Calculated properties

Calculations on hcp Ni (P63/mmc) (+1.5% shear strain between [1-100] and [11-20]) with DFT-HSE06 (remark: doubtful: the cell isn't fully relaxed) yield a wavenumber of the lowest-lying optical phonon at the Brillouin zone centre (negative if imaginary) of -70.71 cm⁻¹. With DFT-r2SCAN, we obtain for ordered Sc0.25In0.5Al0.25N (P2/m) (remark: without LO-TO splitting) a top zone-centre optical mode of 659 cm⁻¹. Calculations on Cu1 Ni1 Y2 (P4/mmm) with DFT-r2SCAN yield a formation enthalpy of -0.3 eV atom⁻¹. With HISS, we obtain for Mo1 V1 (Cmmm) a DOS within ~0.2 eV of EF of 0.670 states/eV per atom and a ⟨vF⟩ of 6.392 10⁵ m/s. With DFT-PBEsol, we obtain for Ti1 Zn1 Zr1 (P4/mmm) (remark: without LO-TO splitting) a top zone-centre optical mode of 245 cm⁻¹. With r2SCAN+D3(BJ), we obtain for Al1 Ir1 Li1 Ta1 (F-43m) (+4.5% biaxial strain in the (001) plane) an energy relative to the unstrained structure of 49.26 meV per atom and a mean in-plane stress σ∥ (positive = tensile) of 11.98 GPa. Calculations on SrCaSF2 (I4mm) (1 + 1 superlattice) with r2SCAN+D4 yield a static εr of 14. With SevenNet-0 (machine-learned potential), we obtain for Li2HgGeTe4 (I-42m) an elastic stiffness constant C44 of 7.10 GPa, a Poisson's ratio from the Hill-averaged bulk and shear moduli of 0.354, a polycrystalline longitudinal sound velocity of 2.510 km/s, a polycrystalline transverse sound velocity of 1.194 km/s and a Debye temperature derived from elastic moduli of 126.2 K. With DFT-r2SCAN, we obtain for ordered GaSb0.5As0.5 (R3m) (2 + 2 superlattice) a density of 5.413 g/cm3, an average nearest-neighbor distance ⟨dNN⟩ of 2.518 Å, a lattice constant a of 4.178 Å, a cell length c of 40.93 Å, an average distance between As and its 4 nearest neighbours of 2.511 Å and an average distance between Sb and its 4 nearest neighbours of 2.608 Å. With HSEsol, we obtain for Ag2 Cu2 La1 Lu1 Zn6 (Imm2) (-1.6% biaxial strain in the (010) plane) a theoretical band gap Eg of 0.0 eV. With GW (G0W0@LDA), we obtain for antifluorite dipotassium sulfide a theoretical band gap Eg of 4.1 eV. Calculations on Pd1 Rh2 Zn3 (P4/mmm) (at 12 GPa) with BEEF-vdW yield a DOS within ~0.2 eV of EF of 0.394 states/eV per atom. With PBEsol on HSE06 bands + SOC, we obtain for ordered Ge0.25Si0.75 (P-4m2) (+3% shear strain between [100] and [001]) (remark: doubtful) an orientation-averaged electron mobility at room temperature of 1673 cm²/Vs and a hole mobility at room temperature averaged over x, y and z of 2203 cm²/Vs. Calculations on KTaO3 (Pm-3m) (-0.75% biaxial strain in the (110) plane) with DFT-HSE06 yield a theoretical band gap Eg of 3.5 eV. Experimentally, KTaO3 (Pm-3m) has a band gap of 3.5 eV (n-type). Calculations on tin(IV) selenide (SnSe2) (R-3m) with DFT (LDA) (remark: doubtful: it includes the strain energy of another functional's geometry) yield a total energy relative to the octahedrally coordinated 1T polytype of 11.29 meV per atom. Calculations on Cd1 P1 Sb1 (C2) (+1.5% uniaxial strain along [100]) with B3LYP yield a wavenumber of the lowest-lying optical phonon at the Brillouin zone centre (negative if imaginary) of 47.76 cm⁻¹.